{"compound": "BaCa2Au6", "space_group": "Immm", "method": "r2SCAN", "volume [Å³ per atom]": 24.8}
{"compound": "Pd₁₃Mg₂", "space_group": "P1̄, No. 2", "method": "r2SCAN", "magnetisation [T]": 0.11, "spin polarisation at Fermi level [%]": -45}